DFT results

r²SCAN gives ordered In0.6Al0.4As (I-4m2) a unit-cell edge length a of 4.190 Å and a cell length c of 29.74 Å.